{"formula": "Ga₅Sb₂AsSe₃", "sg": "Pmm2", "xc": "r2SCAN+SOC", "remark": "doubtful: it includes the strain energy of another functional's geometry", "heat of formation [eV atom⁻¹]": -0.45}
{"formula": "scheelite-type BaWO4", "sg": "I41/a", "case": "-0.75% biaxial strain in the (001) plane", "xc": "GGA-PBEsol", "strain energy [meV atom⁻¹]": 0.867, "average in-plane stress (tensile positive) [GPa]": -0.860}
{"formula": "Sr2SnI6", "sg": "R-3m", "xc": "LDA", "hole eff. mass (directional harmonic avg.) [m_0]": 2.012}
{"formula": "C₁₆H₁₂N₈Se₂", "sg": "P-1", "xc": "r2SCAN+D3(BJ)", "remark": "without LO-TO splitting", "highest phonon wavenumber at q = 0 (without LO–TO splitting) [1/cm]": 3227}